Computed values

At the LC-ωPBE + transition-state theory with a kT/h prefactor level, an N dangling bond (backed by three Ga) near the interface of HfO2 on GaN(0001) (1.2 Å into the GaN from interface 2, the N face, (000-1), of GaN against HfO2, total charge 0, reaction: N• + H2 → N-H + H) (remark: one path at one site in one model; the released atom ends up bonded, not free; the products have a lower arrangement; not checked against measurements) shows a log10 of the ZPE-corrected reverse rate constant in s⁻¹ at 125 °C of -16.5 and a log10 of the ZPE-corrected reverse rate constant in s⁻¹ at 400 °C of -4.2. At the r2SCAN + transition-state theory with a kT/h prefactor level, a threefold-coordinated Si atom (O_3≡Si•) near the interface of SiO2 on Si(001) (model 3) (3.6 Å into the amorphous SiO2 from interface 2, total charge 0, reaction: Si• + H2O → Si-OH + H) (remark: one path at one site in one model; the bonds that change differ from those named; the products have a lower arrangement; not checked against measurements) shows a log10 of the ZPE-corrected reverse rate constant in s⁻¹ at 125 °C of 4.1 and a log10 of the ZPE-corrected reverse rate constant in s⁻¹ at 400 °C of 7.9. At the HISS + transition-state theory with a kT/h prefactor level, Si• with Ge, O and Si back bonds near the interface of HfO2/SiO2 on Si0.5Ge0.5(001) coherently strained to Si (0.7 Å into the Si0.5Ge0.5 from interface 1, the upper (001) face of Si0.5Ge0.5 against SiO2, total charge 0, reaction: Si• + NH3 → Si-NH2 + H) (remark: one path at one site in one model; the released atom ends up bonded, not free; more than one step, with one saddle converged; not checked against measurements) shows a log10 of the ZPE-corrected reverse rate constant in s⁻¹ at 125 °C of -5.6 and a log10 of the ZPE-corrected reverse rate constant in s⁻¹ at 400 °C of 2.2. At the HSE06 + transition-state theory with a kT/h prefactor level, a Si dangling bond (backed by three Si, a centre of the Pb family) near the interface of Si0.75Ge0.25(110)/SiO2 interface with Si0.75Ge0.25 pseudomorphically strained to Si (0.7 Å into the Si0.75Ge0.25 from interface 2, total charge 0, reaction: Si• + H2O → Si-OH + H) (remark: one path at one site in one model; the bonds that change differ from those named; the released atom ends up bonded, not free; the products have a lower arrangement; not checked against measurements) shows a log10 of the ZPE-corrected reverse rate constant in s⁻¹ at 125 °C of 6.2 and a log10 of the ZPE-corrected reverse rate constant in s⁻¹ at 400 °C of 9.2. According to HSE06 + transition-state theory with a kT/h prefactor, a Ge dangling bond (backed by two Ge and one O) near the interface of HfO2 on Ge(001) (0.4 Å into the Ge from interface 2, the lower (001) face of Ge against HfO2, total charge 0, reaction: Ge-H → bare Ge + H on a nearby anion) (remark: one path at one site in one model; not checked against measurements) has a log10 of the ZPE-corrected reverse rate constant in s⁻¹ at 125 °C of 1.2 and a log10 of the ZPE-corrected reverse rate constant in s⁻¹ at 400 °C of 6.2. According to HSE06 + transition-state theory with a kT/h prefactor, a near-interface O vacancy at Al2O3 on cation-terminated In0.5Ga0.5As(001) (0.0 Å into the amorphous Al2O3 from interface 2, the lower cation-terminated (001) face of In0.5Ga0.5As against Al2O3, total charge +1, reaction: H in the O vacancy → the vacancy + H on a nearby anion) (remark: one path at one site in one model; the products have a lower arrangement; not checked against measurements) has a log10 of the ZPE-corrected reverse rate constant in s⁻¹ at 125 °C of 5.3 and a log10 of the ZPE-corrected reverse rate constant in s⁻¹ at 400 °C of 8.7. At the HSE06 + transition-state theory with a kT/h prefactor level, V_N near the SiO2/Al0.25Ga0.75N interface on the polar faces of Al0.25Ga0.75N (5.9 Å into the Al0.25Ga0.75N from interface 2, the N face, (000-1), of Al0.25Ga0.75N against SiO2, total charge +2, reaction: H in the N vacancy → the vacancy + H on a nearby anion) (remark: one path at one site in one model; the products have a lower arrangement; not checked against measurements) shows a log10 of the ZPE-corrected reverse rate constant in s⁻¹ at 125 °C of 4.5 and a log10 of the ZPE-corrected reverse rate constant in s⁻¹ at 400 °C of 8.1. According to HISS + transition-state theory with a kT/h prefactor, a regular Al-O bond near the interface of Al2SiO5 on GaN(0001) (1.1 Å into the amorphous Al2SiO5 from interface 2, the N face, (000-1), of GaN against Al2SiO5, total charge 0, reaction: Al-O + H2 → Al-H + H-O) (remark: one path at one site in one model; the bonds that change differ from those named; the products have a lower arrangement; not checked against measurements) has a log10 of the ZPE-corrected reverse rate constant in s⁻¹ at 125 °C of 5.5 and a log10 of the ZPE-corrected reverse rate constant in s⁻¹ at 400 °C of 8.7.